| Compound | Space group | Case | Functional | Remark | Substitution energy [eV] |
|---|---|---|---|---|---|
| CuPtF6 | R-3 | Rh substituting for Pt, 1 in 4 | PBEsol | - | -1.01 |
| SrCa₂ZnN | Pmmm | Na_{Sr}, sublattice concentration 1/6 | HSE06 | - | 0.97 |
| Fe₂CoNi₉ | P4/mmm | Al_{Co}, sublattice concentration 1/4 | r²SCAN+rVV10 | - | -1.65 |
| Al₈AsSb₇ | P3m1 | Se_{Sb} (site 2 of 7), sublattice concentration 1/21 | r²SCAN-L | doubtful: it includes the strain energy of another functional's geometry | 0.01 |
| LaCo4B | P6/mmm | Ca substituting for La (20-fold site), 1 in 6 | PET-OMat-S (machine-learned potential) | - | 0.66 |
| TaCo₂Al | Fm-3m | Ga_{Co}, sublattice concentration 1/16 | OFR2 | doubtful: it includes the strain energy of another functional's geometry | 1.54 |
| ZrSnSe4 | Cmc21 | Br substituting for Se (site 4 of 4), 1 in 24 | r²SCAN+D3(BJ) | - | -0.47 |
| β-molybdenum diboride | R-3m | Al_{Mo}, sublattice concentration 1/8 | BEEF-vdW | - | 1.60 |
| Ca₂Co₃O₈ | C2/m | N_{O} (site 1 of 3), sublattice concentration 1/16 | r²SCAN+rVV10 | doubtful: it includes the strain energy of another functional's geometry | 3.67 |
| tetragonal dichromium boride | - | Mn_{Cr}, sublattice concentration 1/16 | MS-B86bl | doubtful: it includes the strain energy of another functional's geometry | -0.08 |
| TiZnIn₂ | P4/mmm | Li_{Zn}, sublattice concentration 1/8 | r²SCAN+SOC | doubtful: it includes the strain energy of another functional's geometry | -0.60 |
| CaCuBi | P6₃mc | Sn_{Bi}, sublattice concentration 1/8 | PBEsol | - | -0.06 |
| 3R-silver aluminium oxide | - | S_{O}, sublattice concentration 1/26 | LDA | doubtful: it includes the strain energy of another functional's geometry | 4.16 |
| kesterite-type copper zinc tin selenide | - | As_{Sn}, sublattice concentration 1/5 | r²SCAN+D3(BJ) | - | 1.60 |
| titanium disulphide | I4₁/amd | Mo_{Ti}, sublattice concentration 1/8 | AM05 | doubtful: it includes the strain energy of another functional's geometry | 2.36 |
| Al₂TeSe | P3m1 | Cd_{Al} (site 2 of 4), sublattice concentration 1/16 | LDA | doubtful: it includes the strain energy of another functional's geometry | 0.80 |
| wurtz-stannite Ag₂CdGeS₄ | - | Hg_{Cd}, sublattice concentration 1/4 | PET-OMat-S (machine-learned potential) | - | 1.03 |
| Sc₂Ni₄GaGe₃ | P-4m2 | Zn_{Ge} (4-fold site), sublattice concentration 1/12 | PBEsol | - | 0.73 |
| In₄AlPAs₄ | I-4m2 | Zn_{In} (next to 2 As and 2 P), sublattice concentration 1/12 | HSE06 | doubtful: it includes the strain energy of another functional's geometry | 0.95 |
| K2H2VOF5 | C2/c | Pb substituting for V, 1 in 4 | r²SCAN | - | 3.98 |
| Co₅Al₆ | C2/m | Ga_{Al} (12-fold site), sublattice concentration 1/18 | PBEsol | - | 0.32 |
| Be₂SeTe | I-42d | I_{Te}, sublattice concentration 1/16 | HSE06 | doubtful: it includes the strain energy of another functional's geometry | 2.34 |
| HgZn₂SSe₂ | Pm | Al_{Zn} (site 2 of 4), sublattice concentration 1/8 | PBEsol | - | 0.34 |
| Ga₇Te₁₀ | R32 | In_{Ga} (site 1 of 3), sublattice concentration 1/14 | HSE06 | doubtful: it includes the strain energy of another functional's geometry | 0.00 |
| YPdZnGe₂ | I-4m2 | Li_{Pd}, sublattice concentration 1/5 | r²SCAN+SOC | - | 0.55 |
| In₂Al₃P₂As₃ | Cm | Si_{P} (next to 4 Al), sublattice concentration 1/6 | r²SCAN | doubtful | 2.32 |
| TiWMo₂Co₁₂ | P-6m2 | Ta_{Mo}, sublattice concentration 1/6 | HSE06 | - | -1.41 |
| Cr₃GaC₂ | P6₃/mmc | Mo_{Cr} (6-fold site), sublattice concentration 1/24 | SevenNet-0 (machine-learned potential) | - | 0.11 |
| InAl₄P₂As₃ | I-4m2 | Zn_{In}, sublattice concentration 1/5 | HSE06 | - | 0.83 |
| CdHg₃SeTe₃ | R3m | Sb_{Se}, sublattice concentration 1/4 | r²SCAN+D4 | - | 1.21 |
| Sr₄Zn | Pm-3m | Al_{Zn}, sublattice concentration 1/8 | r²SCAN | - | 0.38 |
| Mg2Mo3O8 | P63mc | Sr substituting for Mo, 1 in 6 | optB88-vdW | doubtful: it includes the strain energy of another functional's geometry | 0.89 |